Computed values

1. NiSi (space group Pnma), defect pair of interstitial hydrogen and off-center carbon substituting for nickel, MnP-type structure, 96-site supercell, separation 2.57 Å, 1 shared host neighbour, C with 4 Si and 1 Ni neighbours, H with 2 Ni and 2 Si neighbours: r²SCAN change in relaxation volume upon pair formation -0.6 Å³, largest displacement among the host lattice atoms 0.34 Å, C Bader charge -2.49 e, minimum C-Si distance 1.89 Å, displacement of C from the ideal lattice site 0.95 Å, H Bader charge -0.42 e
2. RuAl (space group Pm-3m), C-O interstitial pair, CsCl structure type, 108 lattice sites, pair separation 3.07 Å, no common host nearest neighbours, C with 2 Al and 4 Ru nearest neighbours, O with 2 Al and 2 Ru: r²SCAN change in relaxation volume upon pair formation 0.4 Å³, largest displacement among the host lattice atoms 0.44 Å, C Bader charge -1.52 e, minimum C-Al distance 1.93 Å, O Bader charge -1.42 e, minimum O-Al distance 1.82 Å
3. Ru (space group P6_3/mmc), Cu_Ru–S_Ru defect pair, supercell of 96 sites, pair distance 2.36 Å, ideal sites 2.71 Å apart, 4 shared host neighbours: r²SCAN change in relaxation volume upon pair formation 0.0 Å³, largest displacement among the host lattice atoms 0.06 Å, Cu Bader charge 0.13 e, minimum Cu-Ru distance 2.60 Å, displacement of Cu from the ideal lattice site 0.13 Å, S Bader charge -0.58 e
4. Mo (space group Im-3m), F-H pair (F off-centre on a vacant Mo site and interstitial H), 108-site supercell, 2.37 Å apart, sharing no host neighbours, F beside 5 Mo, H beside 3 Mo: r²SCAN change in relaxation volume upon pair formation -1.8 Å³, largest displacement among the host lattice atoms 0.09 Å, F Bader charge -0.79 e, minimum F-Mo distance 2.16 Å, displacement of F from the ideal lattice site 1.08 Å, H Bader charge -0.40 e
5. Nb (space group Im-3m), H-N interstitial pair, pair at 2.17 Å in a cell of 108 lattice sites, bridged by 3 host atoms, 4 Nb in the first shell of H, 6 in that of N: r²SCAN change in relaxation volume upon pair formation 0.0 Å³, largest displacement among the host lattice atoms 0.40 Å, H Bader charge -0.64 e, minimum H-Nb distance 1.82 Å, N Bader charge -1.67 e, minimum N-Nb distance 2.02 Å